Simulation summary

r2SCAN run on SrCuInSe3 (Cmcm) finished: mass density = 5.885 g/cm^3, mean nearest-neighbour distance = 2.620 Å, lattice parameter a = 4.059 Å, b-axis lattice constant = 13.17 Å, c-axis lattice parameter = 10.62 Å, mean nearest-neighbour distance of Se = 2.463 Å
mBEEF run on BaAl₂O₄ (P6₃22, no. 182), Fe atom occupying an Al lattice site, 8.33% Fe substitution finished: M_tot per cell = 5 μB, max. atomic spin moment ms = 4.015 μB
PBEsol run on Ni₃PdAu₂Zn₂ (Fmmm, no. 69) finished: νH = 0.349, longitudinal sound velocity vl (polycrystalline) = 4.559 km s⁻¹, aggregate shear-wave velocity VS = 2.194 km s⁻¹, θD from the mean sound velocity = 310.3 K
r2SCAN run on SiAs₂, neutral missing As atom (site 3 of 4) in a sheet, simulation box of 48 atoms finished: M_tot per cell = 1 μB, max. atomic spin moment ms = 0.203 μB
HSE06 run on beta′-MoO₃, Zn atom occupying a Mo lattice site (site 2 of 2), substitution level 1/8 finished: computed largest eigenvalue gap in the neighborhood of the Fermi level = 1.600 eV, computed E_LUMO − E_HOMO = 1.600 eV, M_tot per cell = 4 μB, max. atomic spin moment ms = 1.638 μB; vs observed: undoped MoO3 (Pnma): band gap 2.9 eV (crystalline)
PBEsol+DMFT run on Fe₂RhAu₅Al₄ (I4/mmm, no. 139) finished: largest persistent d-electron local moment in the paramagnet = 2.580 μB, instantaneous d-shell moment (maximum over sites) = 2.737 μB
LDA run on Mg₄Ag₂Cu (R3̄m, no. 166), Ca atom occupying a Mg lattice site (11-fold site), substitution level 1/16 finished: DOS within ~0.4 eV of EF = 0.335 states/eV per atom
HISS run on (010)-oriented YHOSe surface (P2₁/m, no. 11), t_film = 13.8 Å finished: computed band-gap energy = 3.78 eV
r2SCAN run on Hf₃NbAl₂C₂ (P3m1, no. 156), Pb atom occupying an Al lattice site (next to 6 Al, 3 Hf and 3 Nb), substitution level 1/8 finished: ΔE_sub = 0.34 eV
MEAM (force field) run on V (Im-3m), (001) surface, 10.4 Å film finished: surface formation energy = 2.74 J/m²; vs observed: V (bcc, Im-3m): mean surface energy 2.5 J/m²
MACE-MPA-0 (machine-learned potential) run on KAlTi2O6 (C2/c), (110) surface, 13.5 Å film finished: surface formation energy = 0.52 J/m²
TPSS run on Cr23C6 (Fm-3m), Cd substituting for Cr (4-fold site), 1 in 23 (remark: doubtful: it includes the strain energy of another functional's geometry) finished: ΔE_sub = 1.86 eV
PBEsol+SOC run on U2N2Te (I4/mmm), (101) surface, 7.3 Å film finished: surface formation energy = 1.29 J/m²
r2SCAN run on GaAl₅As₃Sb₃ (Pm, no. 6) finished: lattice parameter a = 7.259 Å, b-axis lattice constant = 4.187 Å, c-axis lattice parameter = 10.24 Å
PET-MAD-S 1.6 (machine-learned potential) run on BaPt₃Cu₂ (P6/mmm, no. 191), neutral missing Cu atom, 36-atom simulation cell, with respect to the elemental phases finished: formation enthalpy = 0.85 eV
HSE06 run on Mg9InGa2 (P4/mmm), Si substituting for Ga, 1 in 8 finished: ΔE_sub = 0.51 eV
HSEsol run on BaSrSi (Pnma, no. 62), neutral antisite Sr on the Ba sublattice, simulation box of 24 atoms finished: computed largest eigenvalue gap in the neighborhood of the Fermi level = 0.361 eV, computed E_LUMO − E_HOMO = 0.361 eV
HSE06 run on AuCu2Zn (I4/mmm), (100) surface, 5.6 Å film (remark: doubtful: it includes the strain energy of another functional's geometry) finished: surface formation energy = 1.22 J/m²
PBEsol run on CdAlAsSe (R3m), (11-20) surface, 4.1 Å film finished: EA = 3.56 eV
MS-PBEl run on Ti2TaFe (I4/mmm) finished: DOS within ~0.4 eV of EF = 1.028 states/eV per atom, spin polarization ratio near the Fermi energy = 2.74 %, max. atomic spin moment ms = 1.061 μB
PBEsol run on BaPdO₃ (C2/m, no. 12) (remark: without LO-TO splitting) finished: highest-frequency Γ mode without LO–TO splitting = 589 cm-1
SevenNet-0 (machine-learned potential) run on Mg3Ag7Ga2 (I4/mmm), neutral Ga vacancy, 24-atom cell, from the pure elements (remark: doubtful: it relaxed to a cell whose proportions differ from the given one's by over 8%) finished: formation enthalpy = 0.85 eV
MS0 run on Ba5V5O14 (P-3m1), Ca substituting for Ba (9-fold site), 1 in 5 (remark: doubtful: it includes the strain energy of another functional's geometry) finished: ΔE_sub = 0.68 eV
LDA run on IrRuO₄ (P2₁/c, no. 14) (remark: doubtful: it includes the strain energy of another functional's geometry) finished: enthalpy of mixing ΔH_mix from the Pa3̄ end members RuO₂ and IrO₂ = -12.68 meV per atom
HSE06 run on Zr₄CuSe₄S₄ (I4̄m2, no. 119), P atom occupying a S lattice site, substitution level 1/8 finished: DOS within ~0.4 eV of EF = 0.198 states/eV per atom
PBEsol run on Mg₄Co (C2/c, no. 15) finished: lattice parameter a = 7.872 Å, b-axis lattice constant = 12.58 Å, c-axis lattice parameter = 5.101 Å
HSE06 run on wurtzite-stannite Cu₂HgSiS₄, Mn atom occupying a Hg lattice site, substitution level 1/4 finished: computed largest eigenvalue gap in the neighborhood of the Fermi level = 1.845 eV, computed E_LUMO − E_HOMO = 1.845 eV, M_tot per cell = 5 μB, max. atomic spin moment ms = 4.484 μB
PBEsol run on Rb₂NiBr₅ (I4mm, no. 107) finished: max. atomic spin moment ms = 0.650 μB
optPBE-vdW run on 1T-PtSe₂, Ru atom occupying a Pt lattice site, substitution level 1/9 finished: ΔE_sub = 0.56 eV
r2SCAN run on Lu2Sn2O7 (Fd-3m), Cd substituting for Lu, 1 in 8 finished: ΔE_sub = 8.40 eV
PBEsol run on (101̄0)-oriented HfN surface (P6₃/mmc, no. 194), t_film = 8.1 Å finished: surface formation energy = 2.42 J/m²
HSE06 run on (010)-oriented Zr₃Ir₂NiZnAl₂ surface (Amm2, no. 38), t_film = 6.1 Å finished: computed band-gap energy = 0.00 eV